Relaxed structures from a DFT study of randomly placed Ti atoms on Zr sites in ZrN (Fm-3m); 2.9 per 100 lattice sites, or 6% of the Zr sites

They can include metastable forms, forms that only their symmetry keeps from distorting, and reference structures, such as a clean host or a free molecule. Many lattices were held, and may come from another functional. Learned potentials proposed many of the starting structures, and made any amorphous part.

A periodic cell (104 N, 6 Ti and 98 Zr atoms), relaxed in PBEsol with the lattice free:
208
Lattice="6.8133 -9.0768 6.8165 -11.3282 -6.7846 0.0032 4.5464 -6.8043 -11.3606" pbc="T T T"
N -4.51 -15.805 -9.083
Ti -4.517 -13.589 -9.081
N -2.303 -13.601 -9.087
Zr 0.012 -13.602 -9.08
N -4.522 -11.372 -9.094
Zr -2.271 -11.344 -9.085
N 0.01 -11.328 -9.084
Zr 2.285 -11.33 -9.082
N -2.259 -9.067 -9.086
N 2.285 -9.062 -9.077
Zr 0.013 -9.049 -9.068
Zr 4.565 -9.048 -9.083
Zr 2.267 -6.796 -9.073
N 4.592 -6.793 -9.095
N -4.522 -13.598 -6.865
Ti -2.216 -18.152 -6.813
N -0.032 -18.184 -6.806
Zr -4.498 -15.859 -6.825
N -2.247 -15.919 -6.808
Zr 0.002 -15.886 -6.809
N 2.28 -15.876 -6.807
Zr -2.264 -13.602 -6.828
N 0.012 -13.609 -6.807
Zr 2.286 -13.603 -6.811
N 4.57 -13.601 -6.815
Zr 6.847 -13.587 -6.815
N -6.79 -11.321 -6.824
Zr -4.52 -11.342 -6.836
N -2.251 -11.335 -6.816
Zr 0.02 -11.334 -6.813
N 2.292 -11.329 -6.807
Zr 4.556 -11.333 -6.814
N 6.88 -11.333 -6.815
N -4.517 -9.064 -6.82
Zr -2.238 -9.052 -6.817
Zr 2.269 -9.053 -6.811
N 4.551 -9.067 -6.81
N 0.016 -9.016 -6.808
Ti 0.016 -6.801 -6.819
N 2.232 -6.802 -6.81
Zr 4.557 -6.806 -6.834
Zr 2.263 -4.552 -6.823
N 0.027 -20.393 -4.593
N -2.238 -18.128 -4.595
Zr 0.01 -18.137 -4.557
Zr 9.108 -13.594 -4.572
Zr 6.838 -11.34 -4.559
N -6.789 -9.058 -4.551
N -4.519 -6.793 -4.552
Zr -2.239 -6.8 -4.56
N 0.014 -6.802 -4.596
Zr 0.009 -4.548 -4.558
Zr 0.042 -22.646 -4.541
Zr 2.276 -20.413 -4.542
N 2.279 -18.141 -4.541
Zr 4.553 -18.138 -4.54
N 6.824 -18.137 -4.535
N -4.51 -15.863 -4.547
Zr -2.233 -15.878 -4.543
N 0.017 -15.875 -4.492
Zr 2.27 -15.873 -4.528
N 4.55 -15.872 -4.536
Zr 6.827 -15.868 -4.542
N 9.099 -15.865 -4.538
Zr -4.515 -13.6 -4.543
N -2.246 -13.606 -4.547
Zr 0.019 -13.618 -4.529
N 2.286 -13.601 -4.539
Zr 4.557 -13.605 -4.542
N 6.832 -13.603 -4.541
Zr -6.786 -11.328 -4.545
N -4.517 -11.33 -4.55
Zr -2.248 -11.334 -4.543
N 0.02 -11.335 -4.541
Zr 2.285 -11.322 -4.528
N 4.558 -11.336 -4.541
Zr -4.519 -9.061 -4.547
N -2.245 -9.064 -4.546
Zr 0.029 -9.055 -4.543
N 2.282 -9.068 -4.492
Zr 4.538 -9.071 -4.532
Zr 2.266 -6.818 -4.545
N 4.539 -6.809 -4.549
N 2.274 -4.544 -4.549
Zr 0.04 -20.41 -2.274
Zr -2.225 -18.118 -2.275
N 0.024 -18.087 -2.284
Zr 2.273 -18.123 -2.272
Zr -4.511 -15.864 -2.27
N -2.199 -15.867 -2.276
Ti 0.021 -15.871 -2.273
N 2.241 -15.872 -2.272
Zr 4.57 -15.873 -2.256
N 0.02 -13.651 -2.272
N -4.515 -13.599 -2.269
Zr -2.233 -13.617 -2.272
Zr 2.274 -13.622 -2.271
N 4.552 -13.604 -2.27
Zr 6.826 -13.622 -2.26
N 9.094 -13.607 -2.284
N -6.787 -11.332 -2.263
Zr -4.517 -11.332 -2.268
N -2.242 -11.338 -2.27
Zr 0.034 -11.322 -2.273
N 2.286 -11.292 -2.272
Zr 4.542 -11.328 -2.271
N 6.823 -11.348 -2.279
N -9.057 -9.055 -2.265
Zr -6.79 -9.058 -2.268
N -4.514 -9.061 -2.269
Zr -2.247 -9.064 -2.273
N 0.071 -9.073 -2.278
Ti 2.284 -9.067 -2.269
N 4.504 -9.074 -2.273
N 2.279 -6.857 -2.279
N -6.801 -6.79 -2.271
Zr -4.527 -6.793 -2.273
N -2.252 -6.795 -2.278
Zr 0.026 -6.815 -2.275
Zr 4.531 -6.823 -2.272
Zr -2.262 -4.526 -2.273
N 0.006 -4.531 -2.277
Zr 2.273 -4.541 -2.27
Zr 0.005 -2.261 -2.271
N 6.825 -15.874 -2.219
N 0.028 -15.868 -0.054
N 2.283 -9.068 -0.051
N -2.24 -18.136 -0.008
Zr 0.026 -18.122 -0.021
N -4.511 -15.869 0.009
Zr -2.231 -15.867 -0.014
Zr 2.278 -15.872 -0.016
N 4.606 -15.876 0.001
N 6.822 -13.665 -0.001
Zr -4.517 -13.599 0.004
N -2.247 -13.601 0.007
Zr 0.019 -13.615 -0.016
N 2.29 -13.601 -0.002
Zr 4.567 -13.622 -0.003
Zr -6.787 -11.326 0.008
N -4.52 -11.332 0.017
Zr -2.252 -11.334 0.002
N 0.018 -11.338 -0.001
Zr 2.284 -11.323 -0.016
N 4.55 -11.343 -0.001
Zr 6.82 -11.345 -0.005
N -6.794 -9.057 0.013
Zr -4.525 -9.065 0.008
N -2.25 -9.065 0.003
Zr 0.029 -9.067 -0.017
Zr 4.538 -9.072 -0.013
Zr -9.059 -9.039 0.019
Zr -6.814 -6.791 0.016
N -4.534 -6.795 0.004
Zr -2.257 -6.796 -0.001
N 0.013 -6.799 -0.008
Zr 2.28 -6.814 -0.014
N 4.543 -6.808 0.011
N -6.809 -4.525 0.004
Zr -4.535 -4.526 0.005
N -2.263 -4.526 0.003
Zr 0.01 -4.529 -0.001
N 2.275 -4.534 0.008
Zr -2.265 -2.254 0.005
N 0.004 -2.253 0.005
N -9.066 -6.784 0.055
Zr -2.244 -18.131 2.272
N -2.249 -15.863 2.277
Zr 0.019 -15.869 2.271
Zr -4.515 -15.847 2.293
N -4.52 -13.594 2.331
Zr -2.266 -13.599 2.293
N 0.01 -13.602 2.268
Zr 2.283 -13.603 2.27
N 4.554 -13.608 2.269
N -6.788 -11.319 2.333
Zr -4.539 -11.343 2.311
N -2.264 -11.334 2.277
Zr 0.012 -11.333 2.274
N 2.281 -11.332 2.267
Zr 4.55 -11.335 2.273
N 6.817 -11.342 2.271
Zr -6.805 -9.059 2.294
N -4.533 -9.069 2.286
Zr -2.26 -9.067 2.28
N 0.011 -9.064 2.268
Zr 2.282 -9.062 2.274
N 4.549 -9.061 2.271
N -2.267 -6.797 2.274
Zr 0.012 -6.796 2.272
N 2.285 -6.789 2.269
Zr 4.559 -6.788 2.305
N 0.013 -4.521 2.274
Zr 2.289 -4.531 2.29
Zr -2.265 -15.85 4.55
Ti -4.542 -13.568 4.548
Zr 0.008 -13.601 4.546
N 2.275 -13.602 4.546
N -0.006 -11.333 4.548
Zr 2.276 -11.331 4.546
N 4.547 -11.32 4.548
Zr 0.009 -9.065 4.548
N 2.284 -9.058 4.546
Zr 4.563 -9.046 4.548
N 4.598 -6.749 4.547
N -4.517 -15.8 4.555
N -2.313 -13.598 4.554
Zr -2.283 -11.348 4.55

A periodic cell (104 N, 6 Ti and 98 Zr atoms), relaxed in PBEsol with the lattice free:
208
Lattice="-11.3275 0 -6.7786 -4.5553 9.0882 9.0788 4.5553 9.0881 -9.0787" pbc="T T T"
N -6.784 9.086 -13.587
Zr -4.513 9.069 -13.613
Zr -9.047 6.835 -11.306
N -6.783 6.811 -11.331
Zr -4.516 6.818 -11.336
N -9.051 9.091 -11.264
Zr -6.799 9.087 -11.31
N -4.514 9.088 -11.334
Zr -2.233 9.086 -11.318
N 0.024 9.087 -11.281
N -6.795 11.357 -11.315
Zr -4.521 11.356 -11.328
Zr -9.053 4.528 -9.068
N -6.788 4.548 -9.066
Zr -6.802 6.832 -9.061
N -4.515 6.818 -9.072
Zr -2.231 6.834 -9.067
N -9.052 6.868 -9.055
N -6.837 9.09 -9.058
Zr -4.522 9.09 -9.062
N -2.205 9.089 -9.065
Ti 0.021 9.087 -9.064
N 2.237 9.088 -9.064
Zr -2.238 11.344 -9.06
N -4.528 11.36 -9.061
N -6.802 13.624 -9.052
Ti -9.054 9.118 -9.03
N -9.058 11.318 -8.998
Zr -6.823 11.344 -9.04
Zr -9.071 13.628 -9.034
Zr -9.063 2.267 -6.79
N -6.794 2.265 -6.798
Zr -6.794 4.543 -6.796
N -4.521 4.546 -6.795
Zr -2.248 4.545 -6.798
N -9.06 4.552 -6.793
N -11.324 6.826 -6.78
Zr -9.06 6.84 -6.804
N -6.793 6.825 -6.795
Zr -4.522 6.821 -6.801
N -2.248 6.819 -6.798
Zr 0.021 6.836 -6.814
N 2.288 6.813 -6.803
Zr -11.297 9.111 -6.799
N -9.059 9.142 -6.842
Zr -6.821 9.108 -6.81
N -4.528 9.09 -6.795
Zr -2.237 9.091 -6.811
N 0.016 9.095 -6.843
Zr 2.267 9.086 -6.816
Ti -9.062 11.312 -6.812
N -11.266 11.367 -6.784
N -6.852 11.366 -6.793
Zr -4.529 11.359 -6.796
N -2.259 11.361 -6.792
Zr 0.011 11.359 -6.793
N 2.273 11.357 -6.787
Zr -11.294 13.631 -6.785
N -9.061 13.624 -6.794
Zr -6.828 13.632 -6.791
N -4.533 13.63 -6.792
Zr -2.243 13.63 -6.778
N -11.276 15.895 -6.785
Ti -9.064 15.925 -6.786
N -6.851 15.896 -6.791
Zr -11.318 18.156 -6.779
N -9.067 11.367 -4.584
Zr -9.064 13.63 -4.555
N -9.065 15.896 -4.575
Zr -11.338 2.27 -4.51
N -9.066 2.263 -4.524
Zr -6.795 2.27 -4.523
N -4.521 2.27 -4.519
N -11.342 4.543 -4.509
Zr -9.069 4.544 -4.52
N -6.797 4.544 -4.524
Zr -4.524 4.543 -4.521
N -2.249 4.545 -4.528
Zr 0.03 4.53 -4.533
Zr -11.335 6.817 -4.509
N -9.066 6.826 -4.526
Zr -6.799 6.818 -4.525
N -4.526 6.818 -4.529
Zr -2.251 6.822 -4.527
N 0.017 6.82 -4.538
N -11.331 9.092 -4.521
Zr -9.067 9.11 -4.54
N -6.799 9.091 -4.534
Zr -4.524 9.092 -4.527
N -2.249 9.097 -4.533
Zr 0.028 9.092 -4.519
Zr -11.327 11.362 -4.519
Zr -6.814 11.362 -4.542
N -4.527 11.362 -4.528
Zr -2.238 11.375 -4.524
N 0.013 11.409 -4.526
Zr 2.261 11.358 -4.515
N -11.326 13.631 -4.526
N -6.795 13.632 -4.528
Zr -4.525 13.632 -4.527
N -2.205 13.632 -4.524
Ti 0.014 13.634 -4.528
N 2.22 13.628 -4.522
Zr -11.319 15.903 -4.531
Zr -6.812 15.902 -4.539
N -4.529 15.904 -4.519
N -2.261 2.268 -2.253
Zr 0.02 2.27 -2.279
Zr -6.804 4.542 -2.251
Zr -2.261 4.542 -2.258
N 0.01 4.548 -2.267
Zr -9.077 6.816 -2.252
N -6.802 6.817 -2.253
Zr -4.529 6.816 -2.255
N -2.255 6.818 -2.257
Zr 0.024 6.834 -2.27
N -9.075 9.089 -2.264
Zr -6.801 9.091 -2.258
N -4.522 9.09 -2.257
Zr -2.252 9.092 -2.261
N 0.066 9.098 -2.272
N -11.388 11.36 -2.255
Zr -9.074 11.361 -2.261
N -6.806 11.362 -2.264
Zr -4.528 11.364 -2.258
N -2.247 11.364 -2.255
Zr 0.038 11.36 -2.262
Zr -11.35 13.617 -2.254
N -9.072 13.633 -2.267
Zr -6.8 13.632 -2.26
N -4.523 13.64 -2.258
Zr -2.241 13.632 -2.27
N 0.012 13.626 -2.313
N -6.798 15.906 -2.26
N -2.255 15.903 -2.258
Zr 0.022 15.886 -2.262
N -6.801 2.268 -2.25
Zr -4.531 2.255 -2.239
Zr -11.352 4.543 -2.239
N -9.081 4.542 -2.247
N -4.534 4.537 -2.245
N -11.349 6.822 -2.238
N -13.606 9.132 -2.233
Zr -11.355 9.104 -2.248
Ti -13.601 11.361 -2.242
N -13.602 13.589 -2.242
Zr -4.528 15.917 -2.244
N -4.54 2.219 0.021
Zr -2.284 2.256 0.015
N -0.007 2.264 -0.003
Zr -9.082 4.542 0.023
N -6.808 4.536 0.023
Zr -4.538 4.539 0.021
N -2.272 4.537 0.016
Zr 0 4.543 0
Zr -11.367 6.811 0.037
N -9.084 6.816 0.02
Zr -6.807 6.813 0.018
N -4.537 6.81 0.021
Zr -2.265 6.816 0.012
Zr -13.615 9.082 0.026
N -11.35 9.087 0.02
Zr -9.078 9.087 0.015
N -6.804 9.088 0.015
Zr -4.53 9.09 0.014
N -2.255 9.09 0.012
N -13.61 11.356 -0.028
Zr -11.36 11.361 0.002
N -9.077 11.359 0.007
Zr -6.8 11.363 0.011
N -4.523 11.367 0.016
Zr -2.254 11.363 0.008
Zr -9.074 13.633 0.01
N -6.8 13.64 0.011
Zr -4.526 13.636 0.01
N -2.251 13.637 0.005
Zr -2.273 15.917 0.008
N -4.526 15.956 0.012
N -13.616 6.805 0.082
N -4.544 4.537 2.338
Zr -2.292 4.543 2.297
Zr -9.086 6.814 2.29
N -6.816 6.814 2.288
Zr -4.543 6.798 2.301
N -2.279 6.821 2.286
N -13.624 9.036 2.287
Zr -11.367 9.069 2.289
N -9.086 9.087 2.291
Zr -6.808 9.087 2.289
N -4.538 9.083 2.284
Zr -2.269 9.105 2.29
Zr -9.078 11.359 2.283
N -6.8 11.361 2.283
Zr -4.52 11.361 2.294
N -2.264 11.361 2.322
N -4.533 13.639 2.279
Zr -2.266 13.619 2.281
Zr -2.295 6.798 4.549
Zr -4.53 9.098 4.549
N -4.49 11.354 4.547
Zr -6.799 6.8 4.554
N -4.546 6.769 4.557
N -11.354 9.085 4.56
Zr -9.081 9.086 4.558
N -6.808 9.081 4.561
Zr -6.809 11.356 4.554
Zr -6.828 9.086 6.837
N -4.552 9.08 6.814

A periodic cell (104 N, 6 Ti and 98 Zr atoms), relaxed in PBEsol with the lattice free:
208
Lattice="-0.0003 -9.068 9.0644 -4.5519 9.0985 9.095 -13.5955 -2.2598 -2.2584" pbc="T T T"
N -13.605 -2.257 0.01
Zr -11.328 -2.251 0.015
Zr -6.8 -2.257 0.035
N -9.061 -2.24 0.017
Zr -4.557 0.005 0.014
N -6.804 0.013 0.059
N -13.591 -4.531 2.279
Zr -11.322 -4.524 2.284
N -9.006 -4.515 2.293
Zr -13.595 -2.255 2.28
N -11.317 -2.251 2.283
N -6.802 -2.261 2.274
Zr -4.57 -2.271 2.268
N -2.282 -2.278 2.265
Zr -0.004 -2.27 2.269
Zr -9.03 -2.25 2.282
N -13.591 0.019 2.282
Zr -11.323 0.022 2.279
N -9.011 0.027 2.273
Ti -6.805 0.032 2.272
N -4.594 -0.004 2.267
Zr -2.279 0 2.266
N -6.808 2.234 2.267
Zr -4.56 2.26 2.267
N -13.591 -6.793 4.543
Zr -6.809 -6.781 4.539
N -2.277 -4.592 4.531
Zr -13.597 -4.525 4.549
N -6.796 -4.525 4.495
Zr -4.541 -4.55 4.52
Zr -6.804 -2.263 4.514
N -4.54 -2.272 4.531
Zr -2.272 -2.273 4.532
Zr -9.051 0.015 4.53
N -6.806 0.007 4.486
Zr -4.559 0.003 4.522
N -2.278 -0.005 4.536
N -9.07 2.292 4.532
Zr -6.81 2.27 4.526
N -4.542 2.276 4.537
Zr -2.272 2.273 4.537
N -2.275 4.546 4.545
Zr -11.307 -6.788 4.559
N -9.053 -6.786 4.602
N -11.322 -4.522 4.557
Zr -9.046 -4.536 4.55
N -13.597 -2.252 4.552
Zr -11.324 -2.254 4.552
N -9.062 -2.259 4.558
Zr -13.598 0.021 4.554
N -11.326 0.021 4.552
Zr -15.873 2.294 4.559
N -13.603 2.296 4.56
Zr -11.332 2.294 4.551
N -2.278 -6.802 6.742
N -13.594 -9.055 6.803
Zr -11.311 -9.039 6.811
N -9.061 -8.997 6.816
Zr -6.812 -9.044 6.806
Zr -13.599 -6.786 6.813
N -11.278 -6.784 6.815
Ti -9.061 -6.765 6.834
N -6.849 -6.791 6.806
Zr -4.527 -6.798 6.784
N -13.587 -4.517 6.819
Zr -11.295 -4.534 6.833
Zr -6.836 -4.544 6.821
N -4.551 -4.533 6.795
Zr -2.275 -4.547 6.785
N -11.331 -2.257 6.828
Zr -9.066 -2.277 6.836
N -6.807 -2.268 6.807
Zr -4.546 -2.266 6.803
N -2.273 -2.268 6.802
Zr -13.598 -2.249 6.825
Zr -15.875 0.025 6.828
N -13.605 0.027 6.829
Zr -11.334 0.018 6.827
N -9.072 0.001 6.819
Zr -6.811 0.006 6.81
N -4.543 0.007 6.803
Zr -2.274 0.006 6.807
N -15.878 2.299 6.833
Zr -13.604 2.3 6.834
N -11.34 2.294 6.831
Zr -9.076 2.284 6.818
N -6.813 2.281 6.816
Zr -4.549 2.279 6.812
N -2.276 2.281 6.811
Zr -15.878 4.573 6.836
N -13.61 4.579 6.843
Zr -11.343 4.569 6.832
N -9.08 4.558 6.813
Zr -6.818 4.554 6.814
N -4.547 4.553 6.816
N -9.065 -4.575 6.867
N -9.065 -6.728 9.027
Zr -13.597 -9.051 9.075
N -2.278 -9.069 9.056
Zr -0.004 -9.065 9.062
N -11.323 -9.042 9.077
Zr -9.049 -9.033 9.078
N -13.586 -6.781 9.082
Zr -11.294 -6.766 9.065
Zr -6.835 -6.788 9.069
N -4.553 -6.797 9.062
Zr -2.275 -6.799 9.062
Zr -13.599 -4.512 9.087
N -11.279 -4.513 9.087
Ti -9.066 -4.518 9.079
N -6.86 -4.529 9.067
Zr -4.545 -4.529 9.07
N -2.274 -4.53 9.065
Zr -11.303 -2.261 9.105
N -9.073 -2.31 9.136
Zr -6.844 -2.273 9.093
N -4.555 -2.26 9.073
Zr -2.274 -2.26 9.074
Zr -15.874 -2.241 9.093
N -13.593 -2.241 9.094
N -15.883 0.031 9.099
Zr -13.605 0.029 9.102
N -11.339 0.023 9.099
Zr -9.076 -0.002 9.105
N -6.814 0.006 9.082
Zr -4.549 0.01 9.081
N -2.276 0.014 9.08
Zr -15.881 2.302 9.107
N -13.612 2.307 9.113
Zr -11.343 2.309 9.116
N -9.082 2.276 9.096
Zr -6.819 2.282 9.091
N -4.549 2.283 9.09
N -15.876 4.575 9.108
Zr -13.594 4.577 9.126
Zr -9.101 4.557 9.108
N -6.825 4.554 9.093
Zr -4.554 4.554 9.09
N -9.09 6.829 9.091
Zr -6.825 6.827 9.092
N -4.555 6.827 9.092
N -11.348 4.573 9.156
Zr -13.596 -6.776 11.349
N -11.326 -6.769 11.341
Zr -9.055 -6.776 11.322
N -2.279 -6.797 11.328
Zr -11.3 -4.491 11.337
N -9.072 -4.467 11.287
Zr -6.843 -4.509 11.322
N -4.555 -4.529 11.338
Zr -2.275 -4.526 11.337
Ti -9.073 -2.27 11.328
N -6.864 -2.256 11.344
Zr -4.549 -2.254 11.343
N -2.276 -2.253 11.345
Zr -15.871 -4.506 11.357
N -13.59 -4.506 11.356
N -15.875 -2.235 11.362
Zr -13.602 -2.235 11.361
N -11.284 -2.23 11.357
Zr -15.877 0.037 11.369
N -13.611 0.041 11.373
Zr -11.329 0.024 11.366
N -9.08 -0.027 11.356
Zr -6.834 0.016 11.361
N -4.555 0.018 11.35
N -15.88 2.306 11.378
Zr -13.595 2.321 11.377
Zr -9.084 2.304 11.374
N -6.825 2.28 11.408
Zr -4.57 2.286 11.37
N -11.342 2.35 11.373
Ti -11.352 4.545 11.371
Zr -6.828 4.54 11.374
N -9.14 4.558 11.362
N -4.563 4.556 11.361
N -15.876 -4.501 13.628
Zr -13.603 -4.498 13.626
N -11.337 -4.502 13.621
Zr -9.074 -4.494 13.594
N -6.812 -4.512 13.599
Zr -4.548 -4.518 13.605
Zr -15.875 -2.227 13.632
N -13.604 -2.224 13.633
Zr -11.327 -2.233 13.613
N -9.079 -2.236 13.56
Zr -6.832 -2.243 13.598
N -4.552 -2.243 13.612
N -15.885 0.043 13.638
N -11.341 0.042 13.638
Zr -9.069 0.031 13.61
Zr -4.565 0.036 13.617
Zr -13.609 0.055 13.649
N -6.818 0.075 13.614
N -9.042 2.293 13.625
Ti -6.824 2.295 13.622
N -4.605 2.292 13.623
Zr -4.57 4.547 13.629
N -15.88 -2.22 15.903
Zr -13.608 -2.222 15.903
N -11.347 -2.225 15.902
Zr -9.086 -2.236 15.885
N -6.819 -2.238 15.878
Zr -4.553 -2.242 15.881
N -9.093 0.033 15.89
Zr -6.826 0.042 15.871
N -4.554 0.03 15.885
Zr -4.571 2.299 15.878
